We ran r2SCAN meta-GGA on S at a vacancy trap on the Al sublattice of TiAl (space group P4/mmm, No. 123) (S adjacent to 8 Ti and 4 Al) (remark: run without spin, though r2SCAN would give the crystal moments; rough, from a coarse k-mesh) and found that its trace of the relaxation volume tensor is -4.0 Å³.
When a nickel interstitial defect in diamond (C) (at the energy minimum of the migration path) is calculated with r2SCAN meta-GGA (remark: this method missed its lab check), the V_rel (q = 0) is 15.8 Å³.
We ran DFT (PBEsol) on aluminum on the titanium site in rock-salt TiN (space group Fm-3m, No. 225) (remark: not checked against measurements) and found that its trace of the relaxation volume tensor is -1.6 Å³, its biaxial strain coefficient of the formation energy, (001) plane, tensile strain positive is 47 meV/% and its strain derivative of the defect formation energy under uniaxial tension along [100] is 19 meV/%.
We ran r2SCAN meta-GGA on zinc on the aluminum site in α-Al2O3 (lowest-energy structure taken separately for each charge) (remark: not checked against measurements) and found that its relaxation volume in charge state +1 with the Fermi level at the valence band maximum is 4.3 Å³ and its relaxation volume in charge state +1 with the Fermi level at the conduction band minimum is 12.2 Å³.
When phosphorus on the silicon site adjacent to boron on the carbon site in 4H-SiC (space group P63mc, No. 186) (lowest-energy structure taken separately for each charge) is calculated with r2SCAN meta-GGA (remark: not checked against measurements), the relaxation volume in charge state +1 with the Fermi level at the valence band maximum is 2.4 Å³, the relaxation volume in charge state +1 with the Fermi level at the conduction band minimum is 2.8 Å³, the dΔE_f/dε for (001) in-plane biaxial strain (positive in tension), q = +1, ε_F = 0 at the VBM is -56 meV/%, the strain derivative of the defect formation energy for uniaxial stress along [100] (tensile strain positive), charge state +1, E_F at the VBM, minimum over defect orientations is -64 meV/% and the upper limit over orientations of the formation energy vs. tensile strain slope, uniaxial stress along [100], charge +1, Fermi energy at the valence band edge is 25 meV/%.
We ran r2SCAN meta-GGA on a nitrogen vacancy adjacent to antisite silicon on the nitrogen sublattice in beta-Si3N4 (space group P63/m, No. 176) (lowest-energy structure taken separately for each charge) (remark: not checked against measurements) and found that its relaxation volume in charge state +1 with the Fermi level at the valence band maximum is 10.6 Å³ and its relaxation volume in charge state +1 with the Fermi level at the conduction band minimum is 12.9 Å³.
We ran HSE06 hybrid DFT on an arsenic interstitial defect in tetragonal rutile SnO2 (at the energy minimum of the migration path) (remark: depends on the cell's size; a rival form or path lies close; not checked against measurements) and found that its relaxation volume in charge state +3 with the Fermi level at the valence band maximum is 17.2 Å³ and its relaxation volume in charge state +3 with the Fermi level at the conduction band minimum is 43.6 Å³.
We ran r2SCAN meta-GGA on nitrogen on the oxygen site adjacent to fluorine on the oxygen site in B1 MgO (lowest-energy structure taken separately for each charge) (remark: not checked against measurements) and found that its V_rel (q = 0) is 5.3 Å³, its min. slope of formation energy vs. (001) biaxial tensile strain across orientational variants of the defect, charge 0 is -79 meV/%, its biaxial strain coefficient of the defect formation energy ((001) plane, tensile positive), highest value over all orientations, charge state 0 is -70 meV/%, its strain sensitivity of the defect formation energy under [110] uniaxial tensile stress, signed minimum over orientations (q = 0) is -37 meV/% and its highest slope of formation energy vs. tensile strain among defect orientations, uniaxial stress along [110], charge 0 is -32 meV/%.
When iron on the aluminum site in Al3Sc (space group Pm-3m, No. 221) is calculated with r2SCAN meta-GGA, the relaxation volume in a 216-site supercell is -3.2 Å³, the nearest defect atom–Al distance is 2.80 Å, the Bader net charge of the iron atom forming the defect is -0.71 e and the Fe defect site moment along the supercell's total magnetic moment is 2.50 Bohr magnetons.
We ran r2SCAN meta-GGA on palladium on the indium site in bixbyite In2O3 (space group Ia-3, No. 206) (lowest-energy structure taken separately for each charge) (remark: not checked against measurements) and found that its relaxation volume in charge state +1 with the Fermi level at the valence band maximum is -5.8 Å³, its relaxation volume in charge state +1 with the Fermi level at the conduction band minimum is -0.4 Å³, its dΔE_f/dε for (001) in-plane biaxial strain (positive in tension), q = +1, ε_F = 0 at the VBM is 62 meV/%, its strain derivative of the defect formation energy for uniaxial stress along [110] (tensile strain positive), charge state +1, E_F at the VBM, minimum over defect orientations is 16 meV/% and its upper limit over orientations of the formation energy vs. tensile strain slope, uniaxial stress along [110], charge +1, Fermi energy at the valence band edge is 26 meV/%.
We ran DD-r2SCAN on a hydrogen interstitial defect adjacent to boron on the silicon site in HfSiO4 (space group I41/amd, No. 141) (lowest-energy structure taken separately for each charge) (remark: not checked against measurements) and found that its V_rel (q = 0) is -2.4 Å³, its biaxial strain coefficient of the formation energy, (001) plane, tensile strain positive, charge state q = 0 is 6 meV/%, its strain sensitivity of the defect formation energy under [100] uniaxial tensile stress, signed minimum over orientations (q = 0) is -38 meV/% and its highest slope of formation energy vs. tensile strain among defect orientations, uniaxial stress along [100], charge 0 is 44 meV/%.
We ran r2SCAN meta-GGA on carbon on the oxygen site adjacent to carbon on the oxygen site in β-Ga2O3 (lowest-energy structure taken separately for each charge) (remark: not checked against measurements) and found that its relaxation volume in charge state +2 with the Fermi level at the valence band maximum is 8.3 Å³, its relaxation volume in charge state +2 with the Fermi level at the conduction band minimum is 22.7 Å³, its dΔE_f/dε for (001) in-plane biaxial strain (positive in tension), q = +2, ε_F = 0 at the VBM is -53 meV/% and its formation energy strain slope, uniaxial tension ∥ [100], q = +2, E_F − E_VBM = 0 is 57 meV/%.
When interstitial Ga in zinc-blende GaP (space group F-43m) (in its lowest form at each charge) is calculated with HSE06 hybrid DFT (remark: not checked against measurements), the relaxation volume in charge state +1 with the Fermi level at the valence band maximum is 19.2 Å³, the relaxation volume in charge state +1 with the Fermi level at the conduction band minimum is 16.0 Å³, the dΔE_f/dε for (001) in-plane biaxial strain (positive in tension), q = +1, ε_F = 0 at the VBM is -120 meV/% and the formation energy strain slope, uniaxial tension ∥ [110], q = +1, E_F − E_VBM = 0 is -59 meV/%.
We ran RPBE on molybdenum on the cobalt site in B20 CoSi (space group P213, No. 198) (remark: not checked against measurements) and found that its trace of the relaxation volume tensor is 10.3 Å³, its m_loc (solute) is 0.0 Bohr magnetons, its difference in total spin moment between the defective and perfect supercells, M(defect) − M(perfect) is 0.0 Bohr magnetons, its biaxial strain coefficient of the formation energy, (001) plane, tensile strain positive is -162 meV/% and its strain derivative of the defect formation energy under uniaxial tension along [100] is -58 meV/%.
When an oxygen interstitial defect adjacent to a monovacancy in diamond-cubic Ge (space group Fd-3m, No. 227) (lowest-energy structure taken separately for each charge) is calculated with DD-r2SCAN, the relaxation volume in charge state -1 with the Fermi level at the valence band maximum is -10.7 Å³, the relaxation volume in charge state -1 with the Fermi level at the conduction band minimum is -18.5 Å³, the minimum dE_f/dε over defect orientations for biaxial tensile strain in the (001) plane, q = -1, E_F at the VBM is -3 meV/%, the biaxial strain coefficient of the defect formation energy ((001) plane, tensile positive), highest value over all orientations, charge state -1, Fermi energy at the valence-band edge is 199 meV/%, the strain derivative of the defect formation energy for uniaxial stress along [110] (tensile strain positive), charge state -1, E_F at the VBM, minimum over defect orientations is -1 meV/% and the upper limit over orientations of the formation energy vs. tensile strain slope, uniaxial stress along [110], charge -1, Fermi energy at the valence band edge is 136 meV/%.
When aluminum on the zinc site in zincite (ZnO) (lowest-energy structure taken separately for each charge) is calculated with DD-r2SCAN (remark: not checked against measurements), the relaxation volume in charge state +1 with the Fermi level at the valence band maximum is -2.1 Å³, the relaxation volume in charge state +1 with the Fermi level at the conduction band minimum is 0.4 Å³, the dΔE_f/dε for (001) in-plane biaxial strain (positive in tension), q = +1, ε_F = 0 at the VBM is 7 meV/% and the formation energy strain slope, uniaxial tension ∥ [100], q = +1, E_F − E_VBM = 0 is 2 meV/%.
When a vacancy of O next to a vacancy of O in monoclinic HfO2 (space group P21/c) (in its lowest form at each charge) is calculated with HSE06 hybrid DFT (remark: the pair may not be bound; an unsure charge correction; not checked against measurements), the relaxation volume in charge state +4 with the Fermi level at the valence band maximum is 6.8 Å³ and the relaxation volume in charge state +4 with the Fermi level at the conduction band minimum is 7.1 Å³.
When a hydrogen interstitial defect adjacent to a monovacancy in diamond cubic Si (lowest-energy structure taken separately for each charge) is calculated with HSE06 hybrid DFT, the relaxation volume in charge state +1 with the Fermi level at the valence band maximum is -3.5 Å³, the relaxation volume in charge state +1 with the Fermi level at the conduction band minimum is -6.3 Å³, the dΔE_f/dε for (001) in-plane biaxial strain (positive in tension), q = +1, ε_F = 0 at the VBM is 27 meV/%, the strain derivative of the defect formation energy for uniaxial stress along [110] (tensile strain positive), charge state +1, E_F at the VBM, minimum over defect orientations is -40 meV/% and the upper limit over orientations of the formation energy vs. tensile strain slope, uniaxial stress along [110], charge +1, Fermi energy at the valence band edge is 65 meV/%.
We ran DD-r2SCAN on antisite aluminum on the arsenic sublattice in B3 AlAs (lowest-energy structure taken separately for each charge) (remark: not checked against measurements) and found that its relaxation volume in charge state -1 with the Fermi level at the valence band maximum is 10.9 Å³, its relaxation volume in charge state -1 with the Fermi level at the conduction band minimum is 13.8 Å³, its minimum dE_f/dε over defect orientations for biaxial tensile strain in the (001) plane, q = -1, E_F at the VBM is -73 meV/%, its biaxial strain coefficient of the defect formation energy ((001) plane, tensile positive), highest value over all orientations, charge state -1, Fermi energy at the valence-band edge is -21 meV/%, its strain derivative of the defect formation energy for uniaxial stress along [110] (tensile strain positive), charge state -1, E_F at the VBM, minimum over defect orientations is -50 meV/% and its upper limit over orientations of the formation energy vs. tensile strain slope, uniaxial stress along [110], charge -1, Fermi energy at the valence band edge is 29 meV/%.
We ran r2SCAN meta-GGA on substitutional manganese in fcc Au (remark: the same calculation in PBEsol missed its lab check) and found that its trace of the relaxation volume tensor is -1.8 Å³, its biaxial strain coefficient of the formation energy, (111) plane, tensile strain positive is 9 meV/% and its strain derivative of the defect formation energy under uniaxial tension along [100] is 1 meV/%.
We ran HSE06 hybrid DFT on the oxygen self-interstitial in hexagonal La2O3 (space group P-3m1, No. 164) (lowest-energy structure taken separately for each charge) (remark: not checked against measurements) and found that its relaxation volume in charge state -2 with the Fermi level at the valence band maximum is 10.9 Å³, its relaxation volume in charge state -2 with the Fermi level at the conduction band minimum is 9.2 Å³, its dΔE_f/dε for (001) in-plane biaxial strain (positive in tension), q = -2, ε_F = 0 at the VBM is -179 meV/% and its formation energy strain slope, uniaxial tension ∥ [100], q = -2, E_F − E_VBM = 0 is -30 meV/%.
When Ni on Y's site in cubic Y2O3 (space group Ia-3) (in its lowest form at each charge) is calculated with DD-r2SCAN (remark: not checked against measurements), the relaxation volume in charge state -1 with the Fermi level at the valence band maximum is -7.2 Å³ and the relaxation volume in charge state -1 with the Fermi level at the conduction band minimum is -11.9 Å³.
When substitutional ruthenium in body-centered cubic Mo is calculated with RPBE (remark: the same calculation in PBEsol missed its lab check), the trace of the relaxation volume tensor is -1.8 Å³, the biaxial strain coefficient of the formation energy, (110) plane, tensile strain positive is 31 meV/% and the strain derivative of the defect formation energy under uniaxial tension along [100] is 14 meV/%.
We ran r2SCAN meta-GGA on antisite rhodium on the silicon sublattice in Rh2Si (space group Pnma, No. 62) and found that its relaxation volume in a 192-site supercell is 4.2 Å³, its nearest defect atom–Rh distance is 2.46 Å, its off-center displacement of the Rh defect atom is 0.18 Å and its Bader net charge of the rhodium atom forming the defect is -0.02 e.
We ran RPBE on Ag on Ru's site next to a vacancy of Ru in hcp Ru (space group P63/mmc) (in the lowest form on its migration path) (remark: a rival form or path lies close; the same calculation in PBEsol missed its lab check) and found that its trace of the relaxation volume tensor is -0.4 Å³.
When the oxygen self-interstitial adjacent to the oxygen self-interstitial in alpha-quartz SiO2 (lowest-energy structure taken separately for each charge) is calculated with HSE06 hybrid DFT (remark: depends on the cell's size; not checked against measurements), the V_rel (q = 0) is 41.7 Å³.
We ran r2SCAN meta-GGA on interstitial nitrogen diffusion in TiAl3 (space group I4/mmm, No. 139) (rate-limiting transition state for 3D diffusion, N with 3 Al and 1 Ti neighbors) (remark: rough, from a coarse k-mesh) and found that its trace of the relaxation volume tensor is 5.3 Å³.
We ran r2SCAN (VASP) on Si_Ag at the (111) intrinsic stacking fault in Ag (space group Fm-3m, No. 225) and found that its defect relaxation volume away from the fault, in the bulk-like region is -2.4 Å³.
When lithium on the zirconium site in monoclinic ZrO2 (space group P21/c, No. 14) (lowest-energy structure taken separately for each charge) is calculated with DD-r2SCAN (remark: not checked against measurements), the relaxation volume in charge state -1 with the Fermi level at the valence band maximum is 3.3 Å³, the relaxation volume in charge state -1 with the Fermi level at the conduction band minimum is 3.0 Å³, the dΔE_f/dε for (001) in-plane biaxial strain (positive in tension), q = -1, ε_F = 0 at the VBM is -2 meV/% and the formation energy strain slope, uniaxial tension ∥ [100], q = -1, E_F − E_VBM = 0 is -105 meV/%.
When the H–vacancy complex in W (space group Pm-3n, No. 223) (lowest in energy of the symmetry-distinct W sites, H–W coordination number 4) is calculated with r2SCAN meta-GGA (remark: rough, from a coarse k-mesh), the trace of the relaxation volume tensor is -5.1 Å³.
When Mn on Ga's site in InGaZnO4 (space group P2/m) (with its cations ordered, in its lowest form at each charge) is calculated with HSE06 hybrid DFT (remark: not checked against measurements), the V_rel (q = 0) is 0.3 Å³.
When scandium on the nickel site in CaF2-type NiSi2 is calculated with RPBE (remark: not checked against measurements), the trace of the relaxation volume tensor is 21.9 Å³, the biaxial strain coefficient of the formation energy, (001) plane, tensile strain positive is -109 meV/% and the strain derivative of the defect formation energy under uniaxial tension along [100] is -32 meV/%.